Calculations on the reaction [C5H7O2]* + Ru(EtCp)2 → EtCp* + [C5H7O2]Ru(EtCp)* (Ru(EtCp)2 = bis(ethylcyclopentadienyl)ruthenium) at a full inhibitor layer of acetylacetone (enol) (bound by Hacac + OH* → C5H7O2* + H2O; 3.6 per nm²), less one molecule per cell, on amorphous Al$_{2}$O$_{3}$ film surface with an areal OH density of 7.2/nm² (1.11 nm² surface unit cell, gas-phase pressure of 10 Pa) with transition-state theory on rev-vdW-DF2//r2SCAN+rVV10 (remark: not checked against measurements; from a constrained structure, not a true saddle; one patch of a glass that a learned potential made; the slab has a lower form; with estimated vibrations) yield a lg(k/s⁻¹) for the reaction starting from the adsorbed state, 250 °C of -47.3.

With transition-state theory on rev-vdW-DF2//r2SCAN+rVV10, we obtain for the reaction Ru(dmbd)(CO)3 → Ru(CO)3* + dmbd* (Ru(dmbd)(CO)3 = tricarbonyl(2,3-dimethylbutadiene)ruthenium) at a full inhibitor layer of ethanol (bound by EtOH → C2H5O* + ½ H2; 6.7 per nm²) on bare TiN(100) (1.78 nm² cell, gas at 10 Pa) (remark: not checked against measurements; from a constrained structure, not a true saddle; with estimated vibrations) a lg(k/s⁻¹) for the reaction starting from the adsorbed state, 250 °C of -34.1.

With transition-state theory on optB88-vdW//r2SCAN+rVV10, we obtain for the reaction MoO2Cl2 → MoO2Cl2* (between the inhibitors) at a full inhibitor layer of C6H6 (bound by C6H6 → C6H5* + ½ H2; 2.6 per nm²) on clean Mo(110) (1.54 nm² surface unit cell, gas-phase pressure of 10 Pa) (remark: not checked against measurements; from a constrained structure, not a true saddle; the inhibitors move aside, over an unknown barrier; the top may be a constrained point on the way into the layer; with estimated vibrations) a lg(k/s⁻¹) for the reaction starting from the adsorbed state, 400 °C of 9.1.

Calculations on the reaction Ru(acac)2(CO)2 → Ru(acac)2(CO)* + CO* (Ru(acac)2(CO)2 = bis(acetylacetonato)dicarbonylruthenium) on bare Ru(0001) (1.57 nm² cell, gas at 10 Pa) with transition-state theory on optB88-vdW//r2SCAN+rVV10 (remark: r2SCAN+rVV10 missed its lab check on sticking probabilities; the adsorbed molecule has a nearly broken bond) yield a lg(k/s⁻¹) for the reaction starting from the adsorbed state, 250 °C of 8.7.

With transition-state theory on ωB97M-V//r2SCAN+rVV10, we obtain for the reaction [C6H5S]* + HfCp(NMe2)3 → NMe2* + [C6H5S]Hf(C5H5)(NMe2)2 (HfCp(NMe2)3 = (cyclopentadienyl)tris(dimethylamido)hafnium) at a full inhibitor layer of benzenethiol (bound by PhSH + NH2* → C6H5S* + NH3; 3.4 per nm²), less one molecule per cell, on amorphous Si$_{3}$N$_{4}$ with 4.3×10¹⁴ cm⁻² NH$_{2}$ and 4.3×10¹⁴ cm⁻² NH (1.16 nm² surface unit cell, gas-phase pressure of 10 Pa) (remark: not checked against measurements; from a constrained structure, not a true saddle; its edge-sharing tetrahedra may be unusually reactive; one patch of a glass that a learned potential made; the slab has a lower form; with estimated vibrations) a lg(k/s⁻¹) for the reaction starting from the adsorbed state, 250 °C of -29.2.

With transition-state theory on rev-vdW-DF2//r2SCAN+rVV10, we obtain for the reaction [C5H4N]* + Mo(PhEt)2 → [C5H4N]Mo(PhEt)* + PhEt (Mo(PhEt)2 = bis(ethylbenzene)molybdenum) at a full inhibitor layer of pyridine (bound by pyridine → C5H4N* + ½ H2; 4.7 per nm²), less one molecule per cell, on clean W(110) (1.48 nm² surface unit cell, gas-phase pressure of 10 Pa) (remark: not checked against measurements; from a constrained structure, not a true saddle; the top may be a constrained point on the way into the layer; with estimated vibrations) a lg(k/s⁻¹) for the reaction starting from the adsorbed state, 250 °C of -14.2.

Calculations on the reaction O-H* + HfCp2Cl2 → O-Hf(C5H5)Cl2* + CpH (HfCp2Cl2 = dichlorobis(cyclopentadienyl)hafnium) on amorphous Ta$_{2}$O$_{5}$ film surface with an areal OH density of 4.7/nm² (1.27 nm² surface unit cell, gas-phase pressure of 10 Pa) with transition-state theory on rev-vdW-DF2//r2SCAN+rVV10 (remark: this method missed its lab check on sticking probabilities; one patch of a glass that a learned potential made; the slab has a lower form; with estimated vibrations) yield a lg(k/s⁻¹) for the reaction starting from the adsorbed state, 250 °C of 2.3.

With transition-state theory on HSE06-D3(BJ)//r2SCAN+rVV10, we obtain for the reaction [C2H3O2]* + Ru(tmm)(CO)3 → [C2H3O2]Ru(tmm)(CO)2* + CO (Ru(tmm)(CO)3 = tricarbonyl(trimethylenemethane)ruthenium) at a full inhibitor layer of acetic acid (bound by AcOH + OH* → C2H3O2* + H2O; 4.1 per nm²), less one molecule per cell, on amorphous TiO2 with 4.1 OH per nm² (1.46 nm² cell, gas at 10 Pa) (remark: not checked against measurements; an unconfirmed saddle; one patch of a glass that a learned potential made; with estimated vibrations) a lg(k/s⁻¹) for the reaction starting from the adsorbed state, 250 °C of -7.2.

Calculations on the reaction O-[C3H9Si]* + Ru(EtCp)2 → O-Ru(EtCp)* + [C3H9Si]EtCp (Ru(EtCp)2 = bis(ethylcyclopentadienyl)ruthenium) at a full inhibitor layer of hexamethyldisilazane (bound by SiMe3(NHSiMe3) + H* → SiC3H9* + SiC3H11N; 2.8 per nm²), less one molecule per cell, on amorphous SiO$_{2}$ film surface with an areal OH density of 4.1/nm² (1.45 nm² surface unit cell, gas-phase pressure of 10 Pa) with transition-state theory on rev-vdW-DF2//r2SCAN+rVV10 (remark: not checked against measurements; a higher saddle may lie on the way; from a constrained structure, not a true saddle; one patch of a glass that a learned potential made; the slab has a lower form; with estimated vibrations) yield a lg(k/s⁻¹) for the reaction starting from the adsorbed state, 250 °C of -26.0.

With transition-state theory on optB88-vdW//r2SCAN+rVV10, we obtain for the reaction MoCl5 → MoCl4* + Cl* at a full inhibitor layer of aniline (bound by aniline → C6H6N* + H*; 4.5 per nm²) on clean C54-TiSi$_{2}$(001) (1.57 nm² surface unit cell, gas-phase pressure of 10 Pa) (remark: not checked against measurements; from a constrained structure, not a true saddle; its electronic state is in doubt; other bonds change too; the adsorbed precursor is ionized, so this holds only at about one per cell; the inhibitors move aside, over an unknown barrier; the slab has a lower form; the top may be a constrained point on the way into the layer; with estimated vibrations) a lg(k/s⁻¹) for the reaction starting from the adsorbed state, 400 °C of -7.1.

With transition-state theory on rev-vdW-DF2//r2SCAN+rVV10, we obtain for the reaction Hf(NMe2)4 → Hf(NMe2)3* + NMe2* (Hf(NMe2)4 = tetrakis(dimethylamido)hafnium) at a full inhibitor layer of acetylacetone (enol) (bound by Hacac → C5H7O2* + ½ H2; 2.7 per nm²), less one molecule per cell, on clean Co(0001) (1.47 nm² surface unit cell, gas-phase pressure of 10 Pa) (remark: not checked against measurements; an unconfirmed saddle; the inhibitors move aside, over an unknown barrier; with estimated vibrations) a lg(k/s⁻¹) for the reaction starting from the adsorbed state, 250 °C of 10.1.

With transition-state theory on rev-vdW-DF2//r2SCAN+rVV10, we obtain for the reaction O-H* + HfCp(OMe)3 → O-Hf(OMe)3* + CpH (HfCp(OMe)3 = (cyclopentadienyl)trimethoxohafnium) on native cobalt oxide, modelled as wurtzite CoO(0001) with 5.7 bridging OH/nm² (1.40 nm² surface unit cell, gas-phase pressure of 10 Pa) (remark: this method missed its lab check on sticking probabilities; includes a rearrangement of the surface; other bonds change too; this method nearly closes the oxide's gap; with estimated vibrations) a lg(k/s⁻¹) for the reaction starting from the adsorbed state, 250 °C of 8.8.

Calculations on the reaction O-H* + HfCpCl3 → O-Hf(C5H5)Cl2* + HCl (HfCpCl3 = trichloro(cyclopentadienyl)hafnium) on hydroxylated m-ZrO$_{2}$($\bar{1}$11) slab carrying 4.5 bridging OH per nm² (1.33 nm² surface unit cell, gas-phase pressure of 10 Pa) with transition-state theory on optB88-vdW//r2SCAN+rVV10 (remark: r2SCAN+rVV10 missed its lab check on sticking probabilities; a higher saddle may lie on the way; an unconfirmed saddle; an upper limit; includes a rearrangement of the surface; with estimated vibrations) yield a lg(k/s⁻¹) for the reaction starting from the adsorbed state, 250 °C of -1.0.

Calculations on the reaction O-H* + Hf(MeCp)2Me(OMe) → O-Hf(MeCp)2Me* + MeOH (Hf(MeCp)2Me(OMe) = methoxo(methyl)bis(methylcyclopentadienyl)hafnium) at a full inhibitor layer of acetylacetone (enol) (bound by Hacac + OH* → C5H7O2* + H2O; 3.3 per nm²) on amorphous HfO$_{2}$ film surface with an areal OH density of 6.7/nm² (1.19 nm² surface unit cell, gas-phase pressure of 10 Pa) with transition-state theory on HSE06-D3(BJ)//r2SCAN+rVV10 (remark: not checked against measurements; a higher saddle may lie on the way; a lower path may exist; a spectator ligand has slipped on or left its metal; a surface atom is drawn up, over an unknown barrier; an unconfirmed saddle; one patch of a glass that a learned potential made; with estimated vibrations) yield a lg(k/s⁻¹) for the reaction starting from the adsorbed state, 250 °C of -21.0.

With transition-state theory on optB88-vdW//r2SCAN+rVV10, we obtain for the reaction PCl3 → PCl2* + Cl* (opening one of the surface's Si-Si bonds) on H-terminated Si(110) (one H per top-layer Si atom) (1.25 nm² surface unit cell, gas-phase pressure of 10 Pa) (remark: r2SCAN+rVV10 missed its lab check on sticking probabilities; with estimated vibrations) a lg(k/s⁻¹) for the reaction starting from the adsorbed state, 250 °C of -7.9.

With transition-state theory on optB88-vdW//r2SCAN+rVV10, we obtain for the reaction MeSH → CH3S* + H* (by C-H scission; MeSH = methanethiol) on bare Cu(111) (0.88 nm² cell, gas at 10 Pa) (remark: r2SCAN+rVV10 missed its lab check on sticking probabilities; with estimated vibrations) a lg(k/s⁻¹) for the reaction starting from the adsorbed state, 250 °C of -1.2.